When Si→Al substitution (Si in place of Al) at the Σ3 (111)[1-10] symmetric tilt GB in CsCl-structure RuAl (one solute atom per 0.62 nm²) is calculated with PBEsol (remark: not checked against measurements), the lowest segregation energy, referenced to a substitutional site in bulk RuAl (negative values favour segregation) is 0.09 eV.